At the G₀W₀@r2SCAN (with r2SCAN's spin-orbit coupling added) level, trigonal HgMo2Te4 in #164 shows a calculated lowest direct G₀W₀ quasiparticle gap including SOC of 1.16 eV and a lowest direct bandgap relative to the fundamental bandgap (one-shot GW with spin-orbit interaction) of 0.14 eV.
At the G₀W₀@r2SCAN (with r2SCAN's spin-orbit coupling added) level, CaLu2ZrTe6 in C2/m shows a calculated lowest direct G₀W₀ quasiparticle gap including SOC of 1.47 eV and a lowest direct bandgap relative to the fundamental bandgap (one-shot GW with spin-orbit interaction) of 0.53 eV.
At the G₀W₀@r2SCAN (with r2SCAN's spin-orbit coupling added) level, CuAu-ordered Ga2SbAs shows a calculated lowest direct G₀W₀ quasiparticle gap including SOC of 0.51 eV and a lowest direct bandgap relative to the fundamental bandgap (one-shot GW with spin-orbit interaction) of 0.00 eV.
At the G₀W₀@r2SCAN (with r2SCAN's spin-orbit coupling added) level, LiBaSb in P63/mmc shows a calculated lowest direct G₀W₀ quasiparticle gap including SOC of 1.65 eV and a lowest direct bandgap relative to the fundamental bandgap (one-shot GW with spin-orbit interaction) of 0.19 eV.